Computed values

| formula | symmetry | case | functional | result |
|---|---|---|---|---|
| SnGeSi$_4$O$_{12}$ | No. 5 | (001) in-plane biaxial strain of -1% | GGA-PBE | a 14.27 Å; b-axis length 4.931 Å; lattice constant c 9.100 Å; density ρ 3.274 g/cm3; mean nearest-neighbor separation 1.656 Å; minimum distance from Si to its nearest neighbors 1.625 Å |
| ScInAl$_2$N$_4$ | No. 82 | uniaxial strain ε = +1.2% along [001] | GGA-PBEsol | a 4.663 Å; lattice constant c 9.181 Å; density ρ 4.488 g/cm3; mean nearest-neighbor separation 1.959 Å; minimum distance from N to its nearest neighbors 1.904 Å; longest N–neighbour distance in the first coordination sphere 2.160 Å |